| formula | symmetry | case | theory | remark | result |
|---|---|---|---|---|---|
| GaSb | F-43m | Ge on Sb's site at the Sb core of the 30° Shockley partial, Burgers vector 1/6⟨112⟩, line along ⟨110⟩, glide plane (111), core structure: glide set, with its core atoms paired along the line, one defect per 17.3 Å of line | HSE06 on r2SCAN geometries | not checked against measurements; an electronic state is unsure | equilibrium charge state q at the dislocation core for EF = E_VBM + Eg/2 -1 e; most stable charge state in the bulk with the Fermi level at mid-gap -1 e |
| isolated Pt(ads) at step B (triangular microfacet) of Rh(111) | - | - | RPBE | the same calculation in r2SCAN+rVV10 missed its lab check on metal adatoms | adsorption energy at the base of the step, with respect to an isolated atom (negative means binding) -4.770 eV |
| hexagonal La2O3 | P-3m1 | Al on La's site next to a vacancy of O, charge -1, spin 1/2, on the O site with 4 La at a mean 2.39 Å, about Cs symmetry, nucleus: La with 7 O at 2.37 to 2.81 Å, 3.91 Å from the atom with the most spin | r2SCAN on HSE06 geometries | hardly checked against measurements for such a metal; the orbital term is left out, and may be large; the isotropic part lacks core polarization | ¹³⁹La Fermi contact hyperfine coupling -8.52 MHz; anisotropic ¹³⁹La hyperfine coupling constant b (A∥ = a + 2b) 2.55 MHz |
| Ge3≡Ge• dangling bond near the GeO2/Ge(110) interface | - | interface 1, 0.9 Å on the Ge side, Fermi level at the Ge valence-band top, referenced to H2 molecules | DFT-HSE06 | one site in one model; not checked against measurements | ΔEf (q = +1) from the H-terminated site 1.06 eV; ΔEf (q = 0) from the H-terminated site 0.83 eV; ΔEf (q = -1) from the H-terminated site 0.94 eV |
| ferroelectric Pca2_1 Hf0.5Zr0.5O2(001) film sandwiched between Ti-terminated TiN(111) electrodes under short-circuit conditions | - | 8 cation planes thick, ordered alloy, rock-salt TiN strained to fit the film, single domain, polarization counted from cubic fluorite, with Sn in place of all the outermost cations at its top interface, polarized toward the top interface | RPBE on r2SCAN+rVV10 geometries | not checked against measurements; an interface reacted; the reference film became distorted at an interface | change in electron barrier height at the top interface relative to the stoichiometric interface 1.31 eV |
| 4H-SiC | P63mc | C on Si's site next to a vacancy of Si, 4H polytype, charge -2, Cs symmetry, local vibrational mode: the 2nd highest of 4 found about its light atoms, mostly of atoms other than the defect's C, in a phonon gap | PBEsol at r2SCAN's lattice | its lab check passed, but had no case like this; the ground state's spin is unsure; further local modes may be missing | ω_harm 692 1/cm |
| Sr/Zr co-substituted GaN in the layered hexagonal phase, kept flat, with cation-site fractions of 4.17% and 4.17%, respectively | - | σ = 0, single SQS configuration, Ga44Sr2Zr2N48 | DFT (LDA) | not checked against measurements | unit-cell edge length a 3.338 angstrom; lattice parameter c 4.676 angstrom |
| Si-doped GaAlAs2 (P-4m2, 3.12% of As sites substituted, 6.8×10²⁰ cm⁻³) | - | ordered alloy, periodically repeated neutral dopants, lattice constants fixed at the undoped r2SCAN values, no SOC | TASK on r2SCAN geometries | the same calculation in HSE06 missed its lab check | m*_opt (holes) 0.504 m_0; unscreened plasma frequency 1.37 eV |
| gaseous AsH(OH) | - | name: hydrido(hydroxo)arsenic | binary-encounter-Bethe (BEB) theory on G0W0 levels//ωB97X-D3(BJ) | not checked against measurements | electron ionization (EI) cross-section peak energy 70 eV |
| aluminum (110) (clean starting surface, added oxygen coverage 2.2 nm⁻²) | - | recoil ejection of O from the surface, oxygen at the very top of the slab, attached through 3 O–Al bonds, recoiling perpendicularly outward, 0 K, 0.90 nm² cell | RPBE on r2SCAN geometries | the same calculation in r2SCAN missed its lab check on differences between elements' cohesive energies | E_removal (neutral O to infinite separation, unrelaxed) 6.83 eV |
| C-type yttrium oxide | - | germanium incorporated on the yttrium sublattice (Ge_Y), charge 0, spin 1/2, on the Y site with 6 O at a mean 2.28 Å, about C3 symmetry, nucleus: Y with 6 O at 2.27 to 2.32 Å, 5.45 Å from the atom with the most spin, mean of 3 alike | DFT-HSE06 | this charge is never the stable one; the isotropic part lacks core polarization | isotropic part of the ⁸⁹Y hyperfine tensor -0.84 MHz; anisotropic ⁸⁹Y hyperfine parameter b (A∥ = a + 2b) -0.04 MHz |
| gaseous CrO2HEt | - | name: ethylhydridodioxochromium | G0W0@ωB97X-D3(BJ)//ωB97X-D3(BJ) | not checked against measurements | vertical ionization energy from occupied level 1 (counted from the HOMO, degenerate levels as one) 10.6 eV; vertical ionization energy from occupied level 2 (counted from the HOMO, degenerate levels as one) 11.2 eV; vertical ionization energy from occupied level 3 (counted from the HOMO, degenerate levels as one) 11.5 eV; vertical ionization energy from occupied level 4 (counted from the HOMO, degenerate levels as one) 12.3 eV; vertical ionization energy from occupied level 5 (counted from the HOMO, degenerate levels as one) 12.7 eV; vertical ionization energy from occupied level 6 (counted from the HOMO, degenerate levels as one) 13.0 eV |